formula; functional; remark; adsorption energy from the free atom (negative if bound) [eV]
a single Pt adatom on Cu(110) under 1.5% of biaxial tension; r2SCAN+rVV10; this method missed its lab check on metal adatoms; -5.840